| Crystal | Symmetry | System | Method | Result |
|---|---|---|---|---|
| LaPS | Pnma | Sb substituting for P, 1 in 8 | HSE06 | energy of substitution 0.51 eV |
| InGaCuO4 | Cm | - | HSE06 | maximum atom-resolved spin moment 0.769 μB |
| Cu5Sc5O13 | P1, no. 1 | Zn on the Cu site (Zn_Cu) (site 5 of 5), substituted fraction x = 1/10 | r²SCAN | unit cell dimension a 5.747 Å; lattice parameter b 5.970 Å; c-axis lattice parameter 8.714 Å; mean dopant–neighbour distance over the 3 closest atoms 1.883 Å; relative change in mean atomic volume 0.470 % |
| Pt4Ta | I4/m, no. 87 | - | PET-MAD-S 1.6 (machine-learned potential) | formation energy -0.63 eV per atom |